Calculated properties

| Formula | System | Theory | Remark | Result |
|---|---|---|---|---|
| clean Si(001)-2×1 | band of the bend of SiH bonded to C and two Si (mixed with the C-Si stretch of SiH3 bonded to C; skeletal bend at C bonded to four Si; the higher in wavenumber of 2 such; one mode per cell) at the reacting site after the step SiH4(g) → SiH3* + H* (at the two atoms of one dimer (bare Si and bare C)), 2.4 nm² cell | PBEsol | not checked against measurements; the product may have lower forms; rough, from few k-points | infrared intensity (per cell, summed over both in-plane directions) 160 km/mol |
| an isolated pair of neutral Ti and Te atoms | lowest electronic state found, classical scattering by the repulsive part of the potential, by centre-of-mass energy | scalar-relativistic ωB97M-V | not checked against measurements | momentum-transfer cross section (at 100 eV) 4.78 Å²; momentum-transfer cross section (at 300 eV) 2.89 Å²; momentum-transfer cross section (at 1000 eV) 1.47 Å²; momentum-transfer cross section (at 3000 eV) 0.750 Å² |
| Me-amd/NiAl(110) (Al/Ni-terminated) | 1.64 nm² cell, Me-amd: N,N'-dimethylacetamidinate | RPBE//rev-vdW-DF2 | not checked against measurements; a forced packing, past saturation | mean formation energy per adsorbate (4.3 per nm², against CH4(g), NH3(g) and H2(g)) 6.76 eV |
| Fd-3m Si with [In_Si] = 1.5×10²¹ cm⁻³ (3.12% of lattice sites) | neutral dopants in a periodic supercell, undoped r2SCAN lattice parameters, without SOC | TASK on r²SCAN geometries | not checked against measurements | Fermi level below the valence band edge 0.384 eV; Fermi level below the conduction band edge 1.193 eV |